DFT results

Crystal; Symmetry; Theory; Result; measured
KHSO4·H2O; #1; r2SCAN+rVV10; "crystallographic density D_x 2.22 g/cm3; ΔE vs. competing phases 34 meV per atom; cohesion energy 4.00 eV/atom"; -
Eu2KLi4P4; #71; DFT (r2SCAN); "crystallographic density D_x 3.77 g/cm3; ΔE vs. competing phases 33 meV per atom; cohesion energy 3.24 eV/atom; density of states at the Fermi level 0.61 per eV per atom"; -
TlOCl; Pmmn; DFT (r2SCAN); "crystallographic density D_x 6.44 g/cm3; ΔE vs. competing phases 0 meV per atom; cohesion energy 2.91 eV/atom"; -
Br2Zr; #164; DFT (PBE); "crystallographic density D_x 4.84 g/cm3; ΔE vs. competing phases 106 meV per atom; cohesion energy 4.20 eV/atom; density of states at the Fermi level 0.43 per eV per atom"; Br2Zr (phase not stated): density = 5 g/cm³
AgSc2Zr; #123; DFT (r2SCAN); "crystallographic density D_x 5.49 g/cm3; ΔE vs. competing phases 29 meV per atom; cohesion energy 4.27 eV/atom; density of states at the Fermi level 1.00 per eV per atom"; -
Bi2BrO4Tl; #129; r2SCAN+rVV10; "crystallographic density D_x 9.09 g/cm3; ΔE vs. competing phases 126 meV per atom; cohesion energy 3.61 eV/atom; density of states at the Fermi level 0.10 per eV per atom"; -
Mo3Si4U2; #14; DFT (r2SCAN); "crystallographic density D_x 9.58 g/cm3; ΔE vs. competing phases -59 meV per atom; cohesion energy 5.65 eV/atom; density of states at the Fermi level 0.64 per eV per atom"; -
CuGaSc; #44; DFT (r2SCAN); "crystallographic density D_x 6.01 g/cm3; ΔE vs. competing phases 7 meV per atom; density of states at the Fermi level 0.34 per eV per atom"; -
B3H3K; #225; DFT (r2SCAN); "crystallographic density D_x 1.46 g/cm3; cohesion energy 4.13 eV/atom"; -
I7SeTa3; #156; r2SCAN+D3; "crystallographic density D_x 7.35 g/cm3; ΔE vs. competing phases -17 meV per atom"; -
CoMnSiO4; Cc; r2SCAN+U; crystallographic density D_x 4.10 g/cm3; -
Mn3Na3P2Sb; #129; r2SCAN+rVV10; "crystallographic density D_x 3.79 g/cm3; ΔE vs. competing phases 23 meV per atom; cohesion energy 3.24 eV/atom"; -
As2Be2Mg; #164; DFT (r2SCAN); "crystallographic density D_x 4.02 g/cm3; cohesion energy 3.45 eV/atom"; -
LiO6OsW; #150; DFT (r2SCAN); "crystallographic density D_x 8.61 g/cm3; cohesion energy 5.70 eV/atom"; -
BaMgSn5; #9; DFT (PBE); "crystallographic density D_x 4.98 g/cm3; ΔE vs. competing phases 61 meV per atom; cohesion energy 3.00 eV/atom"; -
BeH4Li2; #148; DFT (r2SCAN); "crystallographic density D_x 0.47 g/cm3; ΔE vs. competing phases 54 meV per atom; cohesion energy 2.63 eV/atom"; -
GeMgMn2N; #123; DFT (r2SCAN); "crystallographic density D_x 5.33 g/cm3; ΔE vs. competing phases 86 meV per atom; cohesion energy 3.79 eV/atom; density of states at the Fermi level 0.38 per eV per atom"; -
NiFe5O8; P2/m; r2SCAN+U; "crystallographic density D_x 5.11 g/cm3; ΔE vs. competing phases 51 meV per atom"; -
Cl2S; #4; r2SCAN+rVV10; "crystallographic density D_x 2.20 g/cm3; ΔE vs. competing phases 66 meV per atom; cohesion energy 2.15 eV/atom"; -
manganotapiolite (MnO6Ta2); -; PBE+U; crystallographic density D_x 7.76 g/cm3; MnO6Ta2 (tantalite, Pbcn): density = 8.1 g/cm³
Br2CSc2; #164; r2SCAN+D4; crystallographic density D_x 4.33 g/cm3; -
CrGe3Te2; R-3m; r2SCAN+rVV10; "crystallographic density D_x 5.80 g/cm3; cohesion energy 3.66 eV/atom; density of states at the Fermi level 0.134 per eV per atom"; -
Bi2O3; #31; r2SCAN+rVV10; "crystallographic density D_x 8.35 g/cm3; cohesion energy 4.00 eV/atom"; "Bi2O3 (monoclinic, P21/c): cohesive energy = 3.573 eV per atom (0 K); Bi2O3 (α (bismite), P21/c): density = 9.37 g/cm³ (calculated from unit cell, X-ray density)"
C3STi4; #194; DFT (r2SCAN); "crystallographic density D_x 4.77 g/cm3; ΔE vs. competing phases 11 meV per atom; cohesion energy 6.76 eV/atom; density of states at the Fermi level 0.20 per eV per atom"; -